Relaxed structures from a DFT study of these cases:
- a 2-atom Ru cluster on fluorinated α-Al2O3(0001), with 15.3 bridging F per nm²
- a single Ru adatom on fluorinated α-Al2O3(0001), with 15.3 bridging F per nm²
- a 3-atom Ru cluster on fluorinated α-Al2O3(0001), with 15.3 bridging F per nm²
- a 4-atom Ru cluster on fluorinated α-Al2O3(0001), with 15.3 bridging F per nm²
- a 5-atom Ru cluster on fluorinated α-Al2O3(0001), with 15.3 bridging F per nm²
- a 6-atom Ru cluster on fluorinated α-Al2O3(0001), with 15.3 bridging F per nm²

They can include metastable forms and reference structures, such as a clean host or a free molecule. Learned potentials proposed many of the starting structures, and made any amorphous part.

A slab (Al42F42O42Ru6, net moment 4 μB), relaxed in r2SCAN+rVV10 with the first 28 atoms held:
132
Lattice="12.5758 0 0 -6.2879 10.891 0 0 0 24.8" pbc="T T F"
F 10.911 0.64 2
F 1.388 1.123 2
F 3.873 1.349 2
F 6.419 2.195 2
F 9.472 2.679 2
F -0.618 2.905 2
F 1.928 3.751 2
F 4.981 4.235 2
F 7.466 4.461 2
F -2.564 5.307 2
F 0.489 5.791 2
F 2.975 6.017 2
F 5.521 6.863 2
F -4.002 7.347 2
F -1.516 7.573 2
F 1.03 8.419 2
F 4.082 8.903 2
F 6.568 9.129 2
F -3.462 9.975 2
F -0.409 10.458 2
F 2.077 10.684 2
Al 5.39 1.037 2.824
Al 0.899 2.593 2.824
Al 8.984 4.149 2.824
Al 4.492 5.705 2.824
Al 0.001 7.261 2.824
Al -4.49 8.817 2.824
Al 3.594 10.373 2.824
Al 2.696 0.52 3.152
Al 10.78 2.075 3.152
Al 6.288 3.63 3.152
Al 1.797 5.186 3.152
Al -2.693 6.742 3.151
Al 5.39 8.298 3.151
Al 0.899 9.854 3.151
O 4.28 0.075 4.065
O 6.778 0.557 4.065
O 9.604 0.924 4.066
O -0.212 1.632 4.066
O 2.286 2.112 4.066
O 5.112 2.479 4.065
O 7.873 3.189 4.065
O 10.372 3.668 4.065
O 0.622 4.035 4.065
O 3.382 4.744 4.066
O 5.88 5.224 4.066
O 8.707 5.592 4.066
O -1.109 6.299 4.066
O 1.389 6.78 4.065
O 4.216 7.148 4.067
O 6.975 7.855 4.067
O -3.103 8.335 4.065
O -0.276 8.703 4.065
O 2.483 9.412 4.064
O 4.982 9.892 4.065
O -4.767 10.258 4.066
Al 0 0.001 4.878
Al 8.084 1.557 4.884
Al 3.594 3.112 4.885
Al -0.896 4.667 4.883
Al 7.189 6.222 4.88
Al 2.694 7.779 4.881
Al -1.794 9.335 4.877
Al 5.392 1.039 5.425
Al 0.9 2.594 5.427
Al 8.985 4.147 5.426
Al 4.492 5.702 5.427
Al 0.003 7.259 5.426
Al -4.49 8.817 5.423
Al 3.59 10.378 5.422
O 8.361 0.115 6.24
O 11.187 0.48 6.243
O 1.114 0.958 6.242
O 3.871 1.667 6.241
O 6.698 2.039 6.241
O 9.197 2.516 6.241
O -0.621 3.224 6.241
O 2.207 3.593 6.242
O 4.705 4.071 6.242
O 7.465 4.78 6.241
O -2.284 5.149 6.24
O 0.215 5.628 6.242
O 2.973 6.338 6.242
O 5.803 6.706 6.244
O 8.3 7.187 6.246
O -1.52 7.892 6.241
O 1.308 8.261 6.242
O 3.803 8.745 6.236
O 6.562 9.448 6.237
O -3.182 9.815 6.242
O -0.682 10.296 6.239
Al 5.378 8.3 7.13
Al 2.7 0.518 7.163
Al 10.777 2.078 7.169
Al 6.286 3.628 7.169
Al 1.799 5.185 7.168
Al -2.688 6.737 7.157
Al 0.904 9.855 7.165
Al -0.004 0.011 7.473
Al 8.085 1.557 7.481
Al 3.592 3.109 7.484
Al -0.895 4.666 7.481
Al 7.193 6.211 7.478
Al 2.695 7.777 7.481
Al -1.786 9.341 7.468
F 7.053 0.4 8.307
F 9.601 1.239 8.308
F -0.484 1.475 8.306
F 2.559 1.948 8.306
F 5.109 2.793 8.309
F 7.6 3.028 8.308
F -1.932 3.516 8.308
F 0.62 4.351 8.309
F 3.11 4.581 8.309
F 6.154 5.071 8.307
F 8.709 5.917 8.31
F -1.379 6.141 8.307
F 1.666 6.624 8.311
F 4.224 7.469 8.295
F 6.713 7.71 8.299
F -2.808 8.182 8.321
F -0.278 9.02 8.31
F 2.216 9.251 8.307
F 5.278 9.722 8.318
F -4.775 10.553 8.3
F -2.283 10.799 8.311
Ru 7.013 8.883 10.45
Ru -3.456 8.424 11.135
Ru 6.182 7.801 12.392
Ru 6.655 10.109 12.378
Ru 8.295 7.342 13.005
Ru -3.82 9.707 13.034

A slab (Al42F42O42Ru6, net moment 4 μB), relaxed in r2SCAN+rVV10 with the first 28 atoms held:
132
Lattice="12.5758 0 0 -6.2879 10.891 0 0 0 24.8" pbc="T T F"
F 10.911 0.64 2
F 1.388 1.123 2
F 3.873 1.349 2
F 6.419 2.195 2
F 9.472 2.679 2
F -0.618 2.905 2
F 1.928 3.751 2
F 4.981 4.235 2
F 7.466 4.461 2
F -2.564 5.307 2
F 0.489 5.791 2
F 2.975 6.017 2
F 5.521 6.863 2
F -4.002 7.347 2
F -1.516 7.573 2
F 1.03 8.419 2
F 4.082 8.903 2
F 6.568 9.129 2
F -3.462 9.975 2
F -0.409 10.458 2
F 2.077 10.684 2
Al 5.39 1.037 2.824
Al 0.899 2.593 2.824
Al 8.984 4.149 2.824
Al 4.492 5.705 2.824
Al 0.001 7.261 2.824
Al -4.49 8.817 2.824
Al 3.594 10.373 2.824
Al 2.696 0.518 3.151
Al 10.78 2.075 3.151
Al 6.289 3.631 3.151
Al 1.797 5.187 3.151
Al -2.694 6.742 3.152
Al 5.391 8.298 3.151
Al 0.899 9.854 3.152
O 4.28 0.076 4.066
O 6.778 0.556 4.065
O 9.605 0.924 4.066
O -0.212 1.632 4.065
O 2.287 2.112 4.065
O 5.113 2.479 4.066
O 7.873 3.188 4.064
O 10.371 3.668 4.064
O 0.622 4.036 4.065
O 3.382 4.744 4.064
O 5.88 5.224 4.065
O 8.706 5.591 4.065
O -1.109 6.299 4.066
O 1.388 6.779 4.067
O 4.215 7.148 4.064
O 6.975 7.856 4.065
O -3.103 8.335 4.065
O -0.276 8.703 4.066
O 2.484 9.411 4.066
O 4.981 9.892 4.066
O -4.768 10.259 4.064
Al 0.002 -0.001 4.879
Al 8.084 1.556 4.882
Al 3.595 3.112 4.879
Al -0.899 4.668 4.88
Al 7.187 6.224 4.883
Al 2.696 7.78 4.881
Al -1.795 9.334 4.883
Al 5.391 1.037 5.427
Al 0.899 2.593 5.421
Al 8.981 4.151 5.424
Al 4.496 5.705 5.423
Al 0 7.262 5.427
Al -4.491 8.815 5.424
Al 3.593 10.372 5.426
O 8.363 0.112 6.243
O 11.19 0.484 6.247
O 1.112 0.961 6.238
O 3.868 1.669 6.245
O 6.697 2.037 6.242
O 9.193 2.517 6.236
O -0.621 3.225 6.239
O 2.207 3.594 6.239
O 4.706 4.072 6.24
O 7.463 4.781 6.242
O -2.286 5.152 6.239
O 0.214 5.626 6.247
O 2.975 6.338 6.237
O 5.799 6.706 6.242
O 8.297 7.185 6.241
O -1.519 7.893 6.242
O 1.308 8.261 6.243
O 3.806 8.741 6.243
O 6.563 9.447 6.24
O -3.183 9.815 6.237
O -0.684 10.297 6.242
Al 10.772 2.079 7.148
Al 1.804 5.191 7.145
Al 2.696 0.51 7.154
Al 6.292 3.63 7.167
Al -2.695 6.746 7.167
Al 5.388 8.296 7.166
Al 0.898 9.854 7.167
Al 8.086 1.554 7.479
Al 3.601 3.115 7.475
Al -0.909 4.672 7.478
Al 7.187 6.224 7.48
Al 2.693 7.779 7.479
Al -1.796 9.338 7.482
Al -6.284 10.883 7.474
F 7.059 0.4 8.312
F 9.61 1.24 8.303
F -0.463 1.487 8.305
F 2.538 1.967 8.301
F 5.109 2.795 8.309
F 7.604 3.025 8.309
F -1.939 3.509 8.294
F 0.623 4.322 8.3
F 3.109 4.588 8.3
F 6.156 5.067 8.309
F 8.703 5.91 8.308
F -1.38 6.14 8.308
F 1.662 6.613 8.303
F 4.208 7.464 8.31
F 6.699 7.694 8.309
F -2.828 8.183 8.308
F -0.281 9.023 8.311
F 2.209 9.246 8.312
F 5.257 9.74 8.311
F -4.767 10.572 8.297
F -2.284 10.814 8.302
Ru 0.861 2.669 10.291
Ru 2.307 3.79 11.606
Ru 0.539 1.1 11.977
Ru -0.859 2.989 11.96
Ru 2.032 2.179 13.24
Ru 0.599 4.14 13.181

A slab (Al42F42O42Ru6, net moment 4 μB), relaxed in r2SCAN+rVV10 with the first 28 atoms held:
132
Lattice="12.5758 0 0 -6.2879 10.891 0 0 0 24.8" pbc="T T F"
F 10.911 0.64 2
F 1.388 1.123 2
F 3.873 1.349 2
F 6.419 2.195 2
F 9.472 2.679 2
F -0.618 2.905 2
F 1.928 3.751 2
F 4.981 4.235 2
F 7.466 4.461 2
F -2.564 5.307 2
F 0.489 5.791 2
F 2.975 6.017 2
F 5.521 6.863 2
F -4.002 7.347 2
F -1.516 7.573 2
F 1.03 8.419 2
F 4.082 8.903 2
F 6.568 9.129 2
F -3.462 9.975 2
F -0.409 10.458 2
F 2.077 10.684 2
Al 5.39 1.037 2.824
Al 0.899 2.593 2.824
Al 8.984 4.149 2.824
Al 4.492 5.705 2.824
Al 0.001 7.261 2.824
Al -4.49 8.817 2.824
Al 3.594 10.373 2.824
Al 2.695 0.519 3.153
Al 10.781 2.075 3.153
Al 6.289 3.631 3.151
Al 1.797 5.186 3.152
Al -2.694 6.742 3.152
Al 5.391 8.299 3.152
Al 0.899 9.853 3.152
O 4.28 0.077 4.066
O 6.778 0.556 4.066
O 9.605 0.924 4.066
O -0.211 1.631 4.066
O 2.287 2.112 4.066
O 5.114 2.48 4.066
O 7.873 3.187 4.066
O 10.371 3.667 4.066
O 0.622 4.035 4.065
O 3.381 4.745 4.064
O 5.88 5.224 4.066
O 8.707 5.591 4.065
O -1.11 6.299 4.066
O 1.388 6.779 4.064
O 4.215 7.148 4.066
O 6.975 7.856 4.065
O -3.103 8.336 4.066
O -0.277 8.703 4.065
O 2.483 9.412 4.066
O 4.982 9.892 4.066
O -4.767 10.259 4.067
Al 0.002 0 4.885
Al 8.086 1.556 4.879
Al 3.592 3.113 4.879
Al -0.896 4.667 4.885
Al 7.188 6.226 4.881
Al 2.695 7.779 4.882
Al -1.796 9.335 4.88
Al 5.388 1.036 5.423
Al 0.898 2.593 5.427
Al 8.988 4.15 5.424
Al 4.49 5.71 5.424
Al -0.002 7.256 5.423
Al -4.49 8.818 5.428
Al 3.597 10.372 5.427
O 8.36 0.114 6.241
O 11.19 0.483 6.242
O 1.114 0.961 6.242
O 3.873 1.672 6.245
O 6.697 2.038 6.243
O 9.194 2.519 6.245
O -0.622 3.224 6.241
O 2.205 3.596 6.24
O 4.703 4.075 6.236
O 7.465 4.782 6.236
O -2.285 5.15 6.241
O 0.213 5.627 6.24
O 2.971 6.338 6.24
O 5.8 6.704 6.244
O 8.3 7.185 6.241
O -1.518 7.892 6.242
O 1.306 8.257 6.236
O 3.807 8.74 6.242
O 6.566 9.448 6.242
O -3.182 9.82 6.244
O -0.683 10.294 6.237
Al 6.288 3.64 7.125
Al 0.901 9.84 7.139
Al 2.696 0.521 7.167
Al 10.784 2.074 7.169
Al 1.794 5.191 7.165
Al -2.694 6.739 7.167
Al 5.391 8.3 7.168
Al 0.004 0 7.483
Al 8.094 1.558 7.478
Al 3.58 3.117 7.477
Al -0.898 4.667 7.482
Al 7.189 6.228 7.481
Al 2.698 7.779 7.483
Al -1.8 9.33 7.476
F 7.043 0.393 8.297
F 9.6 1.238 8.309
F -0.481 1.47 8.31
F 2.566 1.957 8.311
F 5.111 2.815 8.303
F 7.585 3.028 8.311
F -1.929 3.512 8.309
F 0.62 4.353 8.308
F 3.11 4.589 8.305
F 6.16 5.06 8.307
F 8.702 5.903 8.307
F -1.381 6.138 8.308
F 1.661 6.628 8.307
F 4.212 7.464 8.31
F 6.702 7.694 8.311
F -2.828 8.179 8.309
F -0.282 9.034 8.316
F 2.204 9.254 8.299
F 5.259 9.737 8.31
F -4.765 10.575 8.308
F -2.263 10.81 8.309
Ru 6.031 0.476 10.683
Ru 6.213 2.732 10.737
Ru 7.299 0.332 12.646
Ru 4.965 0.486 12.741
Ru 7.457 2.609 12.694
Ru 5.124 2.762 12.804

A slab (Al42F42O42Ru6, net moment 4 μB), relaxed in PBEsol with the first 28 atoms held:
132
Lattice="12.5758 0 0 -6.2879 10.891 0 0 0 24.8" pbc="T T F"
F 10.911 0.64 2
F 1.388 1.123 2
F 3.873 1.349 2
F 6.419 2.195 2
F 9.472 2.679 2
F -0.618 2.905 2
F 1.928 3.751 2
F 4.981 4.235 2
F 7.466 4.461 2
F -2.564 5.307 2
F 0.489 5.791 2
F 2.975 6.017 2
F 5.521 6.863 2
F -4.002 7.347 2
F -1.516 7.573 2
F 1.03 8.419 2
F 4.082 8.903 2
F 6.568 9.129 2
F -3.462 9.975 2
F -0.409 10.458 2
F 2.077 10.684 2
Al 5.39 1.037 2.824
Al 0.899 2.593 2.824
Al 8.984 4.149 2.824
Al 4.492 5.705 2.824
Al 0.001 7.261 2.824
Al -4.49 8.817 2.824
Al 3.594 10.373 2.824
Al 2.696 0.518 3.167
Al 10.78 2.075 3.167
Al 6.289 3.63 3.168
Al 1.797 5.187 3.167
Al -2.694 6.742 3.168
Al 5.391 8.298 3.168
Al 0.899 9.854 3.168
O 4.28 0.078 4.081
O 6.777 0.556 4.079
O 9.606 0.923 4.08
O -0.211 1.633 4.08
O 2.285 2.112 4.08
O 5.113 2.478 4.08
O 7.873 3.189 4.079
O 10.37 3.668 4.079
O 0.623 4.035 4.08
O 3.382 4.745 4.079
O 5.879 5.224 4.08
O 8.707 5.59 4.079
O -1.108 6.3 4.081
O 1.387 6.779 4.081
O 4.216 7.147 4.079
O 6.975 7.857 4.079
O -3.104 8.335 4.079
O -0.276 8.702 4.08
O 2.484 9.412 4.079
O 4.98 9.892 4.08
O -4.767 10.258 4.079
Al 0.002 -0.001 4.904
Al 8.084 1.556 4.905
Al 3.594 3.113 4.901
Al -0.899 4.667 4.904
Al 7.187 6.224 4.905
Al 2.696 7.78 4.904
Al -1.796 9.334 4.906
Al 5.39 1.037 5.441
Al 0.898 2.593 5.436
Al 8.982 4.151 5.438
Al 4.495 5.706 5.437
Al 0 7.261 5.441
Al -4.491 8.815 5.438
Al 3.594 10.373 5.441
O 8.36 0.113 6.265
O 11.191 0.485 6.269
O 1.114 0.96 6.263
O 3.865 1.67 6.27
O 6.697 2.039 6.265
O 9.194 2.515 6.26
O -0.623 3.226 6.263
O 2.207 3.596 6.263
O 4.707 4.071 6.263
O 7.462 4.781 6.264
O -2.285 5.153 6.263
O 0.215 5.624 6.272
O 2.973 6.337 6.261
O 5.8 6.707 6.264
O 8.298 7.183 6.264
O -1.52 7.893 6.265
O 1.309 8.261 6.266
O 3.807 8.739 6.265
O 6.563 9.448 6.264
O -3.182 9.817 6.261
O -0.684 10.295 6.265
Al 2.695 0.511 7.184
Al 10.773 2.078 7.181
Al 6.292 3.63 7.192
Al 1.804 5.19 7.177
Al -2.695 6.745 7.194
Al 5.389 8.297 7.193
Al 0.899 9.854 7.194
Al 8.086 1.554 7.51
Al 3.601 3.114 7.502
Al -0.908 4.67 7.51
Al 7.187 6.224 7.509
Al 2.694 7.779 7.51
Al -1.796 9.338 7.511
Al 6.29 10.885 7.51
F 9.61 1.237 8.342
F -0.461 1.491 8.344
F 7.602 3.027 8.349
F -1.942 3.511 8.338
F 3.11 4.586 8.345
F 6.154 5.067 8.349
F 8.705 5.908 8.348
F -1.379 6.142 8.348
F 1.661 6.614 8.344
F 4.21 7.46 8.349
F 6.7 7.696 8.349
F -2.83 8.183 8.348
F 5.253 9.737 8.349
F -4.765 10.572 8.341
F -2.282 10.817 8.343
F 7.054 0.4 8.351
F 2.541 1.971 8.353
F 5.109 2.796 8.351
F 0.621 4.323 8.353
F -0.28 9.021 8.351
F 2.209 9.249 8.352
Ru 0.923 2.716 10.518
Ru 2.396 3.819 11.833
Ru -0.721 3.031 12.141
Ru 0.646 1.137 12.205
Ru 0.727 4.158 13.389
Ru 2.137 2.218 13.454

A slab (Al42F42O42Ru6, net moment 4 μB), relaxed in rev-vdW-DF2 with the first 28 atoms held:
132
Lattice="12.5758 0 0 -6.2879 10.891 0 0 0 24.8" pbc="T T F"
F 10.911 0.64 2
F 1.388 1.123 2
F 3.873 1.349 2
F 6.419 2.195 2
F 9.472 2.679 2
F -0.618 2.905 2
F 1.928 3.751 2
F 4.981 4.235 2
F 7.466 4.461 2
F -2.564 5.307 2
F 0.489 5.791 2
F 2.975 6.017 2
F 5.521 6.863 2
F -4.002 7.347 2
F -1.516 7.573 2
F 1.03 8.419 2
F 4.082 8.903 2
F 6.568 9.129 2
F -3.462 9.975 2
F -0.409 10.458 2
F 2.077 10.684 2
Al 5.39 1.037 2.824
Al 0.899 2.593 2.824
Al 8.984 4.149 2.824
Al 4.492 5.705 2.824
Al 0.001 7.261 2.824
Al -4.49 8.817 2.824
Al 3.594 10.373 2.824
Al 2.696 0.518 3.176
Al 10.78 2.074 3.176
Al 6.289 3.631 3.176
Al 1.797 5.187 3.176
Al -2.694 6.742 3.176
Al 5.391 8.298 3.176
Al 0.899 9.854 3.177
O 4.279 0.077 4.091
O 6.778 0.556 4.09
O 9.605 0.924 4.091
O -0.212 1.632 4.09
O 2.287 2.111 4.09
O 5.113 2.48 4.09
O 7.872 3.188 4.089
O 10.371 3.667 4.089
O 0.623 4.036 4.09
O 3.381 4.744 4.089
O 5.88 5.223 4.09
O 8.706 5.592 4.09
O -1.109 6.3 4.091
O 1.388 6.778 4.091
O 4.216 7.148 4.089
O 6.974 7.856 4.09
O -3.102 8.335 4.089
O -0.276 8.703 4.091
O 2.483 9.412 4.09
O 4.981 9.891 4.09
O -4.767 10.259 4.09
Al 0.001 -0.001 4.918
Al 8.085 1.556 4.92
Al 3.594 3.112 4.914
Al -0.899 4.667 4.917
Al 7.187 6.224 4.92
Al 2.696 7.78 4.919
Al -1.796 9.335 4.92
Al 5.391 1.037 5.459
Al 0.898 2.593 5.454
Al 8.982 4.151 5.456
Al 4.496 5.706 5.455
Al 0 7.261 5.459
Al -4.491 8.815 5.457
Al 3.593 10.372 5.459
O 8.359 0.111 6.287
O 11.19 0.486 6.288
O 1.115 0.96 6.284
O 3.865 1.668 6.289
O 6.697 2.04 6.287
O 9.196 2.516 6.281
O -0.623 3.225 6.283
O 2.206 3.596 6.284
O 4.709 4.071 6.284
O 7.461 4.78 6.286
O -2.286 5.155 6.284
O 0.217 5.625 6.291
O 2.972 6.336 6.282
O 5.799 6.708 6.286
O 8.3 7.183 6.285
O -1.521 7.892 6.287
O 1.308 8.263 6.288
O 3.808 8.739 6.287
O 6.562 9.447 6.285
O -3.183 9.818 6.282
O -0.682 10.295 6.287
Al 2.695 0.511 7.208
Al 10.774 2.078 7.205
Al 6.293 3.63 7.218
Al 1.803 5.19 7.2
Al -2.695 6.746 7.219
Al 5.389 8.297 7.219
Al 0.899 9.854 7.22
Al 8.087 1.554 7.542
Al 3.602 3.115 7.53
Al -0.908 4.672 7.537
Al 7.187 6.224 7.541
Al 2.693 7.779 7.541
Al -1.796 9.338 7.542
Al 6.289 10.884 7.538
F 7.043 0.404 8.382
F 9.613 1.225 8.373
F -0.454 1.496 8.369
F 2.532 1.975 8.378
F 5.111 2.783 8.381
F 7.613 3.035 8.379
F -1.951 3.515 8.367
F 0.622 4.314 8.376
F 3.119 4.593 8.373
F 6.142 5.072 8.379
F 8.707 5.895 8.378
F -1.37 6.15 8.378
F 1.649 6.618 8.374
F 4.212 7.447 8.38
F 6.711 7.704 8.379
F -2.842 8.188 8.379
F -0.278 9.008 8.381
F 2.219 9.257 8.382
F 5.241 9.742 8.379
F -4.764 10.562 8.371
F -2.272 10.825 8.373
Ru 0.929 2.686 10.514
Ru 2.411 3.804 11.835
Ru -0.736 3.006 12.135
Ru 0.639 1.096 12.215
Ru 0.725 4.149 13.398
Ru 2.149 2.191 13.472
